We ran HSE06-D3(BJ)//r2SCAN+rVV10 with a CCSD(T) cluster correction on the etch step (*O)3SnF + HF(g) → (*O)2SnF2···*OH (HF adding across the Sn-O back bond; Sn in place of the reacting Si atom) on low-cristobalite SiO$_{2}$(101) carrying 4.9 single silanol (≡Si–OH) sites per nm² (A$_{cell}$ = 1.63 nm²) (remark: r2SCAN+rVV10 missed its lab check on barriers; a lower adsorbed state, with the proton already passed, may exist) and found that its E$_{a}$ (from the adsorbed state) is 0.27 eV. We ran rev-vdW-DF2//r2SCAN+rVV10 on the reaction SiH2Cl2(g) → SiH2Cl* + Cl* (dissociative adsorption) at the two atoms of one dimer (bare Si and bare Si) on otherwise H-covered Si(001)-2×1 (2.36 nm² cell) (remark: r2SCAN+rVV10 missed its lab check on barriers) and found that its E$_{a}$ from the adsorbed state is 0.08 eV, its ΔE$_{TS}$ with reactants at infinite separation as reference is -0.32 eV, its reverse activation barrier E$_{a}$(rev) is 1.93 eV and its overall barrier height, largest energy difference between any state and a later, higher one is 0.08 eV.